At the vdW-DF2 level, Ti substituting for V in VRuPtNi (Pmmm) (1 in 8) shows an electronic density of states near the Fermi level (within about 0.4 eV) of 0.955 states/eV per atom.
At the r2SCAN+rVV10 level, cubic RuMnTiSi (F-43m, no. 216) shows an electronic density of states near the Fermi level (within about 0.4 eV) of 0.646 states/eV per atom, a DOS spin polarization near EF of -91.57 % and a maximum local spin moment of 1.238 Bohr magnetons.
At the MVS level, Ta_Fe in epsilon-Fe (1 in 36) shows an electronic density of states near the Fermi level (within about 0.4 eV) of 1.082 states/eV per atom, a DOS spin polarization near EF of -71.98 %, a total magnetization of the cell of 97.4 Bohr magnetons and a maximum local spin moment of 2.944 Bohr magnetons.
At the PBEsol+D3 level, Sb_As^{0} in orthorhombic In4N2AsSb (Pmm2, no. 25) (32-atom cell) shows an electronic density of states near the Fermi level (within about 0.4 eV) of 0.284 states/eV per atom.
According to DFT-PBEsol, a neutral Fe-on-Sn antisite in Sc3FeGa3Sn2 (P-62m) (27-atom cell) has an electronic density of states near the Fermi level (within about 0.4 eV) of 0.806 states/eV per atom, a DOS spin polarization near EF of -4.65 %, a total magnetization of the cell of 0.460 Bohr magnetons and a maximum local spin moment of 0.647 Bohr magnetons.
According to DFT-HSE06, Ag substituting for In in rock-salt InAs (Fm-3m) (1 in 16) (remark: doubtful: this method may have relaxed the cell to another structure than the given one) has an electronic density of states near the Fermi level (within about 0.4 eV) of 0.363 states/eV per atom.
At the DFT-HSE06 level, tetragonal TaCs2Cl4I2 (I4/mmm, no. 139) (remark: doubtful: a missing or small moment may come from starting with too little spin, or none) shows an electronic density of states near the Fermi level (within about 0.4 eV) of 0.595 states/eV per atom.
According to DFT-r2SCAN, a neutral Rh-on-Pt antisite in Rh2Pt (Pnma) (24-atom cell) has an electronic density of states near the Fermi level (within about 0.4 eV) of 1.500 states/eV per atom.